Calculated properties

r2SCAN run on TaAuO4 (space group P2/c) finished: atomic volume = 13 Å3/atom
r2SCAN+rVV10 run on FrSbS3 (space group P2_1) finished: crystal density = 4.49 g cm⁻³, decomposition energy (negative if stable) = 43 meV/atom
r2SCAN run on HfGe2 (space group I41/amd) finished: ΔEf = -0.5 eV per atom
HSE06 run on IrAl5Ga2O12 (space group P-1) finished: calculated minimum vertical gap between the valence and conduction bands = 3.49 eV, calculated band gap with SOC = 3.32 eV, decomposition energy (negative if stable) = 43 meV/atom